Calculated properties

crystal & space group & system & method & remark & surface energy [J/m²] \\
\hline
AlNbC2 & R-3m & (11-20) surface, 6.2 Å film & WC & doubtful: it includes the strain energy of another functional's geometry & 2.92 \\